Computed values

Tl2AmP2S7 (space group No. 12) / r2SCAN+rVV10 / occupation n_3p per P atom: 2.9 / occupation n_3p per S atom: 4.5 / sulfur 3p band centre (filled states only, valence band top at zero): -2.43 eV
TbNiGa4 (space group No. 63) / r2SCAN / occupation n_5d per Tb atom: 2.3 / normalized first moment of the occupied Tb 5d projected density of states about E_F: -2.94 eV / occupation n_3d per Ni atom: 8.9 / normalized first moment of the occupied Ni 3d projected density of states about E_F: -2.42 eV / occupation n_4s per Ga atom: 1.1 / normalized first moment of the occupied Ga 4s projected density of states about E_F: -6.65 eV
La2LuSbO7 (space group No. 74) / r2SCAN / occupation n_4f per Lu atom: 14 / lutetium 4f band centre (filled states only, valence band top at zero): -1.63 eV / occupation n_5s per Sb atom: 0.7 / antimony 5s band centre (filled states only, valence band top at zero): -8.11 eV / occupation n_5p per Sb atom: 1.1 / antimony 5p band centre (filled states only, valence band top at zero): -4.77 eV
Ti5Te4 (space group No. 87) / r2SCAN / occupation n_3d per Ti atom: 3.0 / normalized first moment of the occupied Ti 3d projected density of states about E_F: -1.50 eV / occupation n_5s per Te atom: 1.7 / normalized first moment of the occupied Te 5s projected density of states about E_F: -12.13 eV / occupation n_5p per Te atom: 4.5 / normalized first moment of the occupied Te 5p projected density of states about E_F: -3.83 eV
CuNiCr4Se8 (space group No. 216) / r2SCAN / occupation n_3d per Cu atom: 9.7 / normalized first moment of the occupied Cu 3d projected density of states about E_F: -2.18 eV / occupation n_3d per Ni atom: 8.6 / normalized first moment of the occupied Ni 3d projected density of states about E_F: -2.34 eV / occupation n_3d per Cr atom: 4.8 / normalized first moment of the occupied Cr 3d projected density of states about E_F: -2.20 eV
Ba6N3H2Cl (space group No. 164) / r2SCAN+rVV10 / occupation n_3p per Cl atom: 5.7 / chlorine 3p band centre (filled states only, valence band top at zero): -4.65 eV
La2Rh2Sn (space group Immm) / r2SCAN / occupation n_5d per La atom: 2.1 / normalized first moment of the occupied La 5d projected density of states about E_F: -2.25 eV / occupation n_4f per La atom: 0.2 / normalized first moment of the occupied La 4f projected density of states about E_F: -1.63 eV / occupation n_4d per Rh atom: 8.4 / normalized first moment of the occupied Rh 4d projected density of states about E_F: -2.18 eV
MgAg2Zn2Ga2 (space group No. 12) / r2SCAN / occupation n_4d per Ag atom: 9.8 / normalized first moment of the occupied Ag 4d projected density of states about E_F: -5.57 eV / occupation n_3d per Zn atom: 10 / normalized first moment of the occupied Zn 3d projected density of states about E_F: -7.85 eV / occupation n_4s per Ga atom: 1.6 / normalized first moment of the occupied Ga 4s projected density of states about E_F: -6.22 eV
CsBaNbO4 (space group No. 11) / r2SCAN+rVV10 / occupation n_5p per Cs atom: 5.9 / cesium 5p band centre (filled states only, valence band top at zero): -6.26 eV / occupation n_5p per Ba atom: 6.0 / barium 5p band centre (filled states only, valence band top at zero): -9.99 eV / occupation n_4d per Nb atom: 2.8 / niobium 4d band centre (filled states only, valence band top at zero): -2.17 eV
GeTeSe (space group No. 71) / r2SCAN+rVV10 / occupation n_4s per Ge atom: 1.4 / normalized first moment of the occupied Ge 4s projected density of states about E_F: -10.07 eV / occupation n_4p per Ge atom: 2.3 / occupation n_5s per Te atom: 1.8 / normalized first moment of the occupied Te 5s projected density of states about E_F: -11.51 eV / occupation n_5p per Te atom: 4.1
CuInTiSe2S (space group No. 63) / r2SCAN / occupation n_3d per Cu atom: 9.6 / normalized first moment of the occupied Cu 3d projected density of states about E_F: -3.05 eV / occupation n_5s per In atom: 1.7 / normalized first moment of the occupied In 5s projected density of states about E_F: -3.66 eV / occupation n_5p per In atom: 1.1 / occupation n_3d per Ti atom: 2.7
Ba2IrPt3Ge4 (space group No. 115) / r2SCAN / occupation n_5p per Ba atom: 6.0 / normalized first moment of the occupied Ba 5p projected density of states about E_F: -13.15 eV / occupation n_5d per Ir atom: 8.2 / normalized first moment of the occupied Ir 5d projected density of states about E_F: -2.84 eV / occupation n_5d per Pt atom: 9.0 / normalized first moment of the occupied Pt 5d projected density of states about E_F: -3.64 eV
Cs2MnSiO4 (space group No. 36) / r2SCAN+U / occupation n_2p per O atom: 5.3 / oxygen 2p band centre (filled states only, valence band top at zero): -3.01 eV
MnFe5Rh6 (space group No. 65) / r2SCAN / occupation n_3d per Mn atom: 5.5 / normalized first moment of the occupied Mn 3d projected density of states about E_F: -2.83 eV / occupation n_3d per Fe atom: 6.4 / normalized first moment of the occupied Fe 3d projected density of states about E_F: -4.15 eV / occupation n_4d per Rh atom: 8.4 / normalized first moment of the occupied Rh 4d projected density of states about E_F: -3.23 eV
KFePt3O8 (space group Cm) / r2SCAN / occupation n_3p per K atom: 6.0 / potassium 3p band centre (filled states only, valence band top at zero): -13.22 eV / occupation n_3d per Fe atom: 5.7 / iron 3d band centre (filled states only, valence band top at zero): -4.33 eV / occupation n_5d per Pt atom: 7.6 / platinum 5d band centre (filled states only, valence band top at zero): -4.17 eV
Sc4IrCu2Al (space group No. 166) / r2SCAN / occupation n_3p per Al atom: 2.8 / normalized first moment of the occupied Al 3p projected density of states about E_F: -2.26 eV
YPd4Ga2 (space group No. 136) / r2SCAN / occupation n_4d per Y atom: 1.9 / normalized first moment of the occupied Y 4d projected density of states about E_F: -2.69 eV / occupation n_4d per Pd atom: 9.3 / normalized first moment of the occupied Pd 4d projected density of states about E_F: -3.19 eV / occupation n_4s per Ga atom: 1.2 / normalized first moment of the occupied Ga 4s projected density of states about E_F: -7.05 eV
Rb3SiF7 (space group No. 127) / r2SCAN / occupation n_4p per Rb atom: 6.0 / rubidium 4p band centre (filled states only, valence band top at zero): -7.76 eV / occupation n_3p per Si atom: 0.6 / silicon 3p band centre (filled states only, valence band top at zero): -5.18 eV / occupation n_2p per F atom: 5.7 / fluorine 2p band centre (filled states only, valence band top at zero): -2.74 eV
Hf4Ir5Zn (space group No. 123) / r2SCAN / occupation n_5d per Hf atom: 3.0 / normalized first moment of the occupied Hf 5d projected density of states about E_F: -3.79 eV / occupation n_5d per Ir atom: 8.0 / normalized first moment of the occupied Ir 5d projected density of states about E_F: -3.48 eV / occupation n_3d per Zn atom: 10 / normalized first moment of the occupied Zn 3d projected density of states about E_F: -7.73 eV
Ba2FeReO6 (space group No. 139) / r2SCAN+U / occupation n_2p per O atom: 5.0 / normalized first moment of the occupied O 2p projected density of states about E_F: -4.53 eV
BaCa4Rh2 (space group No. 46) / r2SCAN / occupation n_5p per Ba atom: 6.0 / normalized first moment of the occupied Ba 5p projected density of states about E_F: -14.05 eV / occupation n_4d per Rh atom: 9.1 / normalized first moment of the occupied Rh 4d projected density of states about E_F: -1.73 eV
BaAu9Zn3 (space group No. 12) / r2SCAN / occupation n_5p per Ba atom: 6.0 / normalized first moment of the occupied Ba 5p projected density of states about E_F: -13.37 eV / occupation n_5d per Au atom: 9.8 / normalized first moment of the occupied Au 5d projected density of states about E_F: -4.53 eV / occupation n_3d per Zn atom: 10 / normalized first moment of the occupied Zn 3d projected density of states about E_F: -7.76 eV
Sc2NiGe3 (space group No. 8) / r2SCAN / occupation n_4p per Ge atom: 3.0 / normalized first moment of the occupied Ge 4p projected density of states about E_F: -3.55 eV
SrCuZnGa2 (space group I-4m2) / r2SCAN / occupation n_3d per Cu atom: 9.7 / normalized first moment of the occupied Cu 3d projected density of states about E_F: -3.02 eV / occupation n_3d per Zn atom: 9.9 / normalized first moment of the occupied Zn 3d projected density of states about E_F: -7.47 eV / occupation n_4s per Ga atom: 1.4 / normalized first moment of the occupied Ga 4s projected density of states about E_F: -6.31 eV
InPaGe2O8 (space group No. 119) / r2SCAN / occupation n_5s per In atom: 0.5 / indium 5s band centre (filled states only, valence band top at zero): -4.94 eV / occupation n_5p per In atom: 0.7 / indium 5p band centre (filled states only, valence band top at zero): -3.17 eV / occupation n_6d per Pa atom: 1.5 / protactinium 6d band centre (filled states only, valence band top at zero): -3.10 eV
LaAu2Si2 (space group No. 139) / r2SCAN / occupation n_5d per La atom: 2.3 / normalized first moment of the occupied La 5d projected density of states about E_F: -2.98 eV / occupation n_4f per La atom: 0.2 / normalized first moment of the occupied La 4f projected density of states about E_F: -2.15 eV / occupation n_5d per Au atom: 9.6 / normalized first moment of the occupied Au 5d projected density of states about E_F: -5.52 eV
RhPt2Ag (space group No. 123) / r2SCAN / occupation n_4d per Rh atom: 8.1 / normalized first moment of the occupied Rh 4d projected density of states about E_F: -2.89 eV / occupation n_5d per Pt atom: 9.0 / normalized first moment of the occupied Pt 5d projected density of states about E_F: -3.16 eV / occupation n_4d per Ag atom: 9.8 / normalized first moment of the occupied Ag 4d projected density of states about E_F: -4.42 eV
YAu2Zn2Ga2 (space group No. 166) / r2SCAN / occupation n_4d per Y atom: 2.1 / normalized first moment of the occupied Y 4d projected density of states about E_F: -2.48 eV / occupation n_5d per Au atom: 9.6 / normalized first moment of the occupied Au 5d projected density of states about E_F: -5.20 eV / occupation n_3d per Zn atom: 10 / normalized first moment of the occupied Zn 3d projected density of states about E_F: -7.70 eV
CaLaPdGe2 (space group No. 12) / r2SCAN / occupation n_5d per La atom: 2.0 / normalized first moment of the occupied La 5d projected density of states about E_F: -2.25 eV / occupation n_4f per La atom: 0.2 / normalized first moment of the occupied La 4f projected density of states about E_F: -1.54 eV / occupation n_4d per Pd atom: 9.3 / normalized first moment of the occupied Pd 4d projected density of states about E_F: -3.14 eV
PdAsS (space group No. 29) / r2SCAN / occupation n_3p per S atom: 4.5 / normalized first moment of the occupied S 3p projected density of states about E_F: -4.36 eV
BaCo(SeO3)2 (space group No. 15) / r2SCAN+U / occupation n_5p per Ba atom: 6.0 / barium 5p band centre (filled states only, valence band top at zero): -10.56 eV / occupation n_3d per Co atom: 7.2 / cobalt 3d band centre (filled states only, valence band top at zero): -2.70 eV / occupation n_4p per Se atom: 2.1 / selenium 4p band centre (filled states only, valence band top at zero): -5.14 eV
ordered K0.5Na0.5Br (space group No. 166) / r2SCAN+rVV10 / occupation n_3p per K atom: 6.0 / potassium 3p band centre (filled states only, valence band top at zero): -11.52 eV / occupation n_4p per Br atom: 5.8 / bromine 4p band centre (filled states only, valence band top at zero): -0.69 eV